DFT results

* CH2CH2OH on Mo(110) precovered with 1.7 ethylbenzene molecules per nm², 1.75 nm² cell, PhEt: ethylbenzene: RPBE//rev-vdW-DF2 (remark: the same calculation in rev-vdW-DF2 missed its lab check on clean surfaces; the search may have missed a lower arrangement of the layer; the clean surface was searched harder than the layer; the clean surface's cell may differ in width) ΔE_ads relative to the clean surface (positive = weaker adsorption) 0.39 eV
* Ru(dmbd)(CO)3 adsorbed on Ru(10-15) precovered with 1.2 dmbd per nm², 1.69 nm² cell, dmbd: 2,3-dimethylbutadiene: rev-vdW-DF2 (remark: this method missed its lab check on clean surfaces; an adsorbed state may be short-lived; it may split as it lands) ΔE_ads relative to the clean surface (positive = weaker adsorption) 0.62 eV
* NH-precovered Rh(211) (7.9 NH per nm²) with adsorbed Rh(CH2CHCH2)3, surface cell area 1.78 nm²: optB88-vdW//rev-vdW-DF2 (remark: the same calculation in rev-vdW-DF2 missed its lab check on clean surfaces; an adsorbed state may be short-lived; it may split as it lands) ΔE_ads relative to the clean surface (positive = weaker adsorption) 2.30 eV